Simulation summary

With r²SCAN, we obtain for cubic In2GaSn intermetallic (#225) an average QTAIM atomic volume of In of 24.8 Å3, an average QTAIM atomic volume of Ga of 22.7 Å3 and an average QTAIM atomic volume of Sn of 27.8 Å3. With r²SCAN, we obtain for hexagonal Nb2Cr3Ir intermetallic (#194) an average QTAIM atomic volume of Nb of 14.8 Å3, an average QTAIM atomic volume of Cr of 12.2 Å3 and an average QTAIM atomic volume of Ir of 21.5 Å3. Calculations on monoclinic Ba3Sn2Ge4 (barium tin germanide) (#12) with r²SCAN yield an average QTAIM atomic volume of Ba of 29.1 Å3, an average QTAIM atomic volume of Sn of 34.7 Å3 and an average QTAIM atomic volume of Ge of 29.7 Å3. With r²SCAN, we obtain for monoclinic TlAgO(SeO4) (#15) an average QTAIM atomic volume of Tl of 16.8 Å3, an average QTAIM atomic volume of Ag of 19.3 Å3, an average QTAIM atomic volume of Se of 8.4 Å3 and an average QTAIM atomic volume of O of 14.7 Å3. With r²SCAN, we obtain for LaSc4Ag5 (P4/mmm) an average QTAIM atomic volume of La of 24.6 Å3, an average QTAIM atomic volume of Sc of 12.2 Å3 and an average QTAIM atomic volume of Ag of 27.8 Å3. With r²SCAN, we obtain for orthorhombic BaCaAgZn intermetallic (#38) an average QTAIM atomic volume of Ba of 33.2 Å3, an average QTAIM atomic volume of Ca of 19.6 Å3, an average QTAIM atomic volume of Ag of 40.5 Å3 and an average QTAIM atomic volume of Zn of 34.4 Å3. Calculations on hexagonal Ba3FeRu2O9 (barium iron ruthenium oxide) (#186) with r2SCAN+U yield an average QTAIM atomic volume of Ba of 21.4 Å3, an average QTAIM atomic volume of Fe of 7.5 Å3, an average QTAIM atomic volume of Ru of 10.1 Å3 and an average QTAIM atomic volume of O of 12.1 Å3. Calculations on orthorhombic TiVW14 intermetallic (#65) with r²SCAN yield an average QTAIM atomic volume of Ti of 9.3 Å3, an average QTAIM atomic volume of V of 10.4 Å3 and an average QTAIM atomic volume of W of 16.5 Å3.